DFT results

Compound	Symmetry	System	Method	Result
Al1 Co1 Ga1	Pnma	(101) slab	r²SCAN	H$_{2}$O adsorption energy using the regularized-restored SCAN (r²SCAN) functional -0.88 eV; NH$_{3}$ adsorption energy using the regularized-restored SCAN (r²SCAN) functional -1.19 eV; ΔE$_{ad}$(H$_{2}$O) − ΔE$_{ad}$(NH$_{3}$) from DFT with r²SCAN 0.307 eV
Cu1 Ge1 La3 S7	P6$_{3}$	(10$\bar{1}$0) slab	r²SCAN	H$_{2}$O adsorption energy using the regularized-restored SCAN (r²SCAN) functional -1.23 eV
Cu3 Ge1 O4	Pmn2$_{1}$	(110) slab	r²SCAN	H$_{2}$O adsorption energy using the regularized-restored SCAN (r²SCAN) functional -0.80 eV; NH$_{3}$ adsorption energy using the regularized-restored SCAN (r²SCAN) functional -1.02 eV; ΔE$_{ad}$(H$_{2}$O) − ΔE$_{ad}$(NH$_{3}$) from DFT with r²SCAN 0.219 eV
Ni6 Sb1 Y12	Im$\bar{3}$	(110) slab	r²SCAN	H$_{2}$O adsorption energy using the regularized-restored SCAN (r²SCAN) functional -1.03 eV; NH$_{3}$ adsorption energy using the regularized-restored SCAN (r²SCAN) functional -0.98 eV; ΔE$_{ad}$(H$_{2}$O) − ΔE$_{ad}$(NH$_{3}$) from DFT with r²SCAN -0.050 eV
ThCr2Si2-type LaCo$_{2}$Si$_{2}$	I4/mmm	(001) slab	r²SCAN	H$_{2}$O adsorption energy using the regularized-restored SCAN (r²SCAN) functional -0.80 eV; NH$_{3}$ adsorption energy using the regularized-restored SCAN (r²SCAN) functional -0.61 eV; ΔE$_{ad}$(H$_{2}$O) − ΔE$_{ad}$(NH$_{3}$) from DFT with r²SCAN -0.193 eV
Os1 Ru3	P6$_{3}$/mmc	(0001) slab	r²SCAN	H$_{2}$O adsorption energy using the regularized-restored SCAN (r²SCAN) functional -0.61 eV; NH$_{3}$ adsorption energy using the regularized-restored SCAN (r²SCAN) functional -1.12 eV; ΔE$_{ad}$(H$_{2}$O) − ΔE$_{ad}$(NH$_{3}$) from DFT with r²SCAN 0.511 eV
Cu2MnTe2	F-43m	(100) surface	r²SCAN	H$_{2}$O adsorption energy using the regularized-restored SCAN (r²SCAN) functional -0.68 eV; NH$_{3}$ adsorption energy using the regularized-restored SCAN (r²SCAN) functional -1.02 eV; ΔE$_{ad}$(H$_{2}$O) − ΔE$_{ad}$(NH$_{3}$) from DFT with r²SCAN 0.334 eV
Mo1 Ta1 Ti1	I4mm	(001) slab, slab: large	r²SCAN	H$_{2}$O adsorption energy using the regularized-restored SCAN (r²SCAN) functional -0.78 eV; NH$_{3}$ adsorption energy using the regularized-restored SCAN (r²SCAN) functional -1.01 eV; ΔE$_{ad}$(H$_{2}$O) − ΔE$_{ad}$(NH$_{3}$) from DFT with r²SCAN 0.236 eV
Ni3 O8	R$\bar{3}$	(10$\bar{1}$1) slab	r²SCAN	H$_{2}$O adsorption energy using the regularized-restored SCAN (r²SCAN) functional -0.77 eV; NH$_{3}$ adsorption energy using the regularized-restored SCAN (r²SCAN) functional -1.16 eV; ΔE$_{ad}$(H$_{2}$O) − ΔE$_{ad}$(NH$_{3}$) from DFT with r²SCAN 0.396 eV
Ca2 Cu3	Cmcm	(010) slab, slab: large	r²SCAN	H$_{2}$O adsorption energy using the regularized-restored SCAN (r²SCAN) functional -0.76 eV; NH$_{3}$ adsorption energy using the regularized-restored SCAN (r²SCAN) functional -0.72 eV; ΔE$_{ad}$(H$_{2}$O) − ΔE$_{ad}$(NH$_{3}$) from DFT with r²SCAN -0.042 eV
Ca3TeO6	R-3	(01-12) surface	r²SCAN	H$_{2}$O adsorption energy using the regularized-restored SCAN (r²SCAN) functional -1.72 eV
Nb4 W5	I4/mmm	slab: large	r²SCAN	H$_{2}$O adsorption energy using the regularized-restored SCAN (r²SCAN) functional -0.76 eV; NH$_{3}$ adsorption energy using the regularized-restored SCAN (r²SCAN) functional -1.08 eV; ΔE$_{ad}$(H$_{2}$O) − ΔE$_{ad}$(NH$_{3}$) from DFT with r²SCAN 0.324 eV